{"compound": "magnesium scandium oxide (MgSc₂O₄)", "space_group": "R3m", "method": "PBE", "average volume per atom [Å3/atom]": 12.4}
{"compound": "CaZnSbF", "space_group": "P4/nmm", "method": "r²SCAN", "average volume per atom [Å3/atom]": 19.9}
{"compound": "ruthenium vanadium silicide (Ru₂VSi)", "space_group": "Fm3̄m", "method": "PBE", "ρ [g/cm³]": 8.94, "energy relative to competing phases [meV atom⁻¹]": -111, "atomization energy per atom [eV per atom]": 6.42, "density of states at the Fermi energy [per eV per atom]": 0.59}
{"compound": "lanthanum iron germanide (La₂FeGe₆)", "space_group": "Amm2", "method": "r²SCAN", "formation energy from the elements [eV per atom]": -0.43}
{"compound": "Mn₂Co₄GeSi", "space_group": "P4/mmm", "method": "PBE", "ρ [g/cm³]": 8.09, "energy relative to competing phases [meV atom⁻¹]": 1, "atomization energy per atom [eV per atom]": 4.85, "density of states at the Fermi energy [per eV per atom]": 0.32}
{"compound": "rubidium gold rhodium chloride (Rb₂AuRhCl₆)", "space_group": "Fm3̄m", "method": "HSEsol", "average volume per atom [Å3/atom]": 24.4}
{"compound": "Cs6Fe4O9", "space_group": "C2", "method": "r2SCAN+rVV10", "formation energy from the elements [eV per atom]": -1.74}
{"compound": "MnCuGe", "space_group": "R3m", "method": "r²SCAN", "shear modulus G [GPa]": 35, "modulus of elasticity [GPa]": 95}
{"compound": "LiZrRhPb intermetallic", "space_group": "F4̄3m", "method": "HSE06", "calculated band gap [eV]": 1.58}
{"compound": "GaNbO4", "space_group": "P2/c", "method": "PBEsol", "PBEsol temperature derivative of pressure at constant volume and 300 K [MPa/K]": 3.38}
{"compound": "La2CrO2I4", "space_group": "P21/m", "method": "r2SCAN+U", "ρ [g/cm³]": 5.18, "energy relative to competing phases [meV atom⁻¹]": 9}
{"compound": "LiFe2Be3", "space_group": "P63/mmc", "method": "PBE", "ρ [g/cm³]": 4.40, "energy relative to competing phases [meV atom⁻¹]": 199, "atomization energy per atom [eV per atom]": 3.78, "density of states at the Fermi energy [per eV per atom]": 0.40}